Calculated properties

Compound  Space group  Functional  Optical absorption per unit volume of a small spherical particle in water between 400 and 700 nm [μm²/μm³]  Optical absorption per unit volume of a small spherical particle in water between 700 and 1350 nm [μm²/μm³]
Ni3PtSi4  Pm  DFT-r2SCAN  13  7.2
YMg3Pd4  P4/mmm  DFT-r2SCAN  29  3.7
Y2Co2Zn  Immm  DFT-r2SCAN  16  5.5
TiNiZn2  F-43m  DFT-r2SCAN  13  4.8
Ni2RhZn  Cmmm  DFT-r2SCAN  16  3.4
Ba3In4Bi4  Immm  r²SCAN+rVV10  14  5.4
Ca2Rh2In  C2/c  DFT-r2SCAN  18  6.2
Zr4IrAl  I422  DFT-r2SCAN  17  4.2
PdAgGa4  Fddd  DFT-r2SCAN  12  4.4
RuPt8  I4/mmm  DFT-r2SCAN  10  2.1
ZrRhZn4  F-43m  DFT-r2SCAN  9.1  2.2
LaZn2GaGe  P4/nmm  DFT-r2SCAN  11  4.4
Mg2Ag3Ga2  Immm  DFT-r2SCAN  12  2.6
La2Rh4ZnSn3  P-4m2  DFT-r2SCAN  20  6.7
La2MgGa4Al3  P-4m2  DFT-r2SCAN  11  4.5
Li6LaPd2  P4/mmm  DFT-r2SCAN  43  5.2